Computed values

## gas-phase abstraction Ni(tmeda)Cl2 + CH3 → Ni(CH3N(CH3)CH2CHN(CH3)CH3)Cl2 + CH4, tmeda: tetramethylethylenediamine
transition-state theory with Eckart tunneling on r2SCAN-D4//ωB97X-D3(BJ) results
remark: not checked against measurements; spin-contaminated
log10 of the high-pressure-limit rate constant (cm³ molecule⁻¹ s⁻¹) at 100 °C: -16.0
log10 of the high-pressure-limit rate constant (cm³ molecule⁻¹ s⁻¹) at 200 °C: -15.6
log10 of the high-pressure-limit rate constant (cm³ molecule⁻¹ s⁻¹) at 300 °C: -15.2
log10 of the high-pressure-limit rate constant (cm³ molecule⁻¹ s⁻¹) at 400 °C: -14.9

## gas-phase proton-transfer reaction SiH₃N(CH₃)₂ + N₂H₄ → SiH₃NHNH₂ + HN(CH₃)₂
transition-state theory with Eckart tunneling on PW6B95-D3(BJ)//ωB97X-D3(BJ) results
remark: the same calculation in ωB97M-V missed its lab check on rates
log10 of the high-pressure-limit rate constant (cm³ molecule⁻¹ s⁻¹) at 100 °C: -28.4
log10 of the high-pressure-limit rate constant (cm³ molecule⁻¹ s⁻¹) at 200 °C: -25.7
log10 of the high-pressure-limit rate constant (cm³ molecule⁻¹ s⁻¹) at 300 °C: -23.8
log10 of the high-pressure-limit rate constant (cm³ molecule⁻¹ s⁻¹) at 400 °C: -22.4

## the gas-phase ligand exchange Rh(MeCp)(chd) + AlH3 → RhH(chd) + AlH2(MeCp), chd: 1,3-cyclohexadiene
transition-state theory with Eckart tunneling on PW6B95-D3(BJ)//ωB97X-D3(BJ) results
remark: not checked against measurements; in ωB97M-V at 300 °C it's limited by the products' separation, so only an upper bound; one step's saddle wasn't found in DFT
log10 of the high-pressure-limit rate constant (cm³ molecule⁻¹ s⁻¹) at 100 °C: -26.5
log10 of the high-pressure-limit rate constant (cm³ molecule⁻¹ s⁻¹) at 200 °C: -22.3
log10 of the high-pressure-limit rate constant (cm³ molecule⁻¹ s⁻¹) at 300 °C: -19.4
log10 of the high-pressure-limit rate constant (cm³ molecule⁻¹ s⁻¹) at 400 °C: -17.5

## gas-phase reaction of W(CO)₅ with CH₄ giving the oxidative-addition product WH(CH₃)(CO)₅
transition-state theory with Eckart tunneling on ωB97M-V//ωB97X-D3(BJ) results
remark: this method missed its lab check on rates; may be far slower at low pressure
log10 of the high-pressure-limit rate constant (cm³ molecule⁻¹ s⁻¹) at 100 °C: -21.7
log10 of the high-pressure-limit rate constant (cm³ molecule⁻¹ s⁻¹) at 200 °C: -19.6
log10 of the high-pressure-limit rate constant (cm³ molecule⁻¹ s⁻¹) at 300 °C: -18.3
log10 of the high-pressure-limit rate constant (cm³ molecule⁻¹ s⁻¹) at 400 °C: -17.3